Task: estimate the r2SCAN+rVV10 result for Br8Ge3Li2 (No. 12).
Answer: distance to the next valence band 0.04 eV

Q: What does r²SCAN give for LaNPdSi (No. 129) (remark: metallic, and in good metals electrons carry most of the heat)?
A: The electronic thermal conductivity by Wiedemann Franz at 300 K is 22 W/(m K), the bulk over shear modulus is 2.29, the longitudinal sound speed is 5.57 km/s, the transverse sound speed is 2.93 km/s, the mean sound speed is 3.27 km/s, the Debye temperature is 381 K and the minimum lattice thermal conductivity is 0.97 W/(m K).

Task: estimate the r²SCAN result for Mg5InGa6 (Immm).
Answer: elastic constant (C11) 89.5 GPa, elastic constant (C12) 35.2 GPa, elastic constant (C13) 35.8 GPa, elastic constant (C22) 95.7 GPa, elastic constant (C23) 38.8 GPa and elastic constant (C33) 81.8 GPa

Task: estimate the r2SCAN+rVV10 result for AsCdCl6Tl (No. 149).
Answer: hole mass (in the ab plane) 1.6 m_e and hole mass (along c) 1.2 m_e

Q: What does r2SCAN+rVV10 give for Y4Bi2AsS (P2/m)?
A: The quadrupole coupling size (S) is 2.35 MHz and the highest NQR line (S) is 1.29 MHz.

Q: What does r2SCAN+U give for CuFe3Mn2O24P6 (No. 1)?
A: The shear modulus is 46.6 GPa, the Young's modulus is 123 GPa, the Poisson ratio is 0.32, the density is 3.56 g/cm³, the hydrostatic bulk modulus is 107 GPa and the universal anisotropy index is 0.86.

Q: What does r2SCAN+U give for KFeCl3 (Pnma)?
A: The bulk over shear modulus is 1.83, the longitudinal sound speed is 3.98 km/s, the transverse sound speed is 2.24 km/s, the mean sound speed is 2.49 km/s, the Debye temperature is 257 K and the minimum lattice thermal conductivity is 0.57 W/(m K).

Q: What does r²SCAN give for CsO8S2Tl (No. 147)?
A: The volume is 16.4 Å³ per atom.

Task: estimate the r2SCAN+rVV10 result for AgCe2CsS5 (No. 140).
Answer: volume 24.5 Å³ per atom

Q: What does r²SCAN give for AlCoMn2 (No. 99)?
A: The mean Bader basin volume (Mn) is 13.3 Å³, the mean Bader basin volume (Co) is 15.9 Å³ and the mean Bader basin volume (Al) is 8.7 Å³.

Q: What does r2SCAN+rVV10 give for Na2BiAsSe4 (P2/m)?
A: The nearest neighbours (As–Se) is 2.75 Å, the nearest neighbours (Bi–Se) is 2.91 Å and the nearest neighbours (Na–Se) is 2.92 Å.

Task: estimate the r2SCAN+rVV10 result for C6H10EuN3O11P2 (No. 15).
Answer: electron density of states mass 19 m_e, effective density of conduction states at 300 K 2.1e+21 per cm³, distance to the next conduction band of its spin 0.01 eV, hole mass 37 m_e, hole density of states mass 18 m_e and effective density of valence states at 300 K 1.9e+21 per cm³

Q: What does r2SCAN+rVV10 give for BaCaIr2Si2 (No. 99)?
A: The permittivity at 633 nm (ε1) is 0.93 and the permittivity at 633 nm (ε2) is 13.

Task: estimate the r²SCAN result for GaGe2Nb5 (No. 140).
Answer: unscreened plasma energy of free electrons 2.87 eV, least unscreened plasma energy over polarisations 2.60 eV, lowest plasmon 20.15 eV, sunlight absorbed by an opaque piece 43 %, daylight through a 10 nm film 20 % and width of hyperbolic range 0.00 eV

Task: estimate the r²SCAN result for TiNb15 (Pm-3m).
Answer: formation energy 0.01 eV per atom

Task: estimate the r²SCAN result for As4CrLa2Ni3 (No. 115).
Answer: bulk modulus 110 GPa

Q: What does r²SCAN give for MgTi2Se4 (C2/m)?
A: The computed whole band gap of the insulating spin is 1.01 eV.

Task: estimate the r²SCAN result for CsK2PuF6 (R3).
Answer: sizes of spin moments (with spin-orbit coupling, Pu) 4.22 μB and net spin moment (with spin-orbit coupling) 4.86 μB per formula unit

Task: estimate the r²SCAN result for Mg3Sc4Zr (No. 123).
Answer: mean Bader basin volume (Sc) 18.1 Å³, mean Bader basin volume (Mg) 27.2 Å³ and mean Bader basin volume (Zr) 34.8 Å³

Task: estimate the r²SCAN result for K3LiOs2O9 (P63/mmc).
Answer: formation energy -1.56 eV per atom

Task: estimate the r2SCAN+rVV10 result for strontium iodide (No. 61).
Answer: hole mass (along a) 0.84 m_e, hole mass (along c) 9.6 m_e and hole mass (along b) 11 m_e

Q: What does r²SCAN give for Mg3Pd2In (P4/mmm)?
A: The colour CIELAB (L*) is 90, the colour CIELAB (a*) is 0.00, the colour CIELAB (b*) is 6 and the colour CIELAB (C*) is 6.

Q: What does r²SCAN give for Al2Au4Mg3 (No. 12)?
A: The resistivity times mean free path along worst axis is 12.1 ×10⁻¹⁶ Ω m².

Task: estimate the r²SCAN result for Sc6GaTe2 (P-62m) (remark: metallic, and in good metals electrons carry most of the heat).
Answer: bulk over shear modulus 1.58, longitudinal sound speed 5.29 km/s, transverse sound speed 3.10 km/s, mean sound speed 3.44 km/s, Debye temperature 363 K and minimum lattice thermal conductivity 0.80 W/(m K)